r²SCAN with the coupling to phonons gives intermetallic AgCdAl8 in P4mm a Sommerfeld coefficient γ in r2SCAN of 11.92 mJ/(mol K²).
Experiment gives AgAlSe2 (I-42d) a density of 5.07 g/cm³ (chalcopyrite, X-ray). r²SCAN+rVV10 predicts that chalcopyrite AgAlSe2 in I-42d has a density of 5.01 g/cm³, an energy above competing phases of -39 meV/atom and a cohesive energy of 3.79 eV/atom.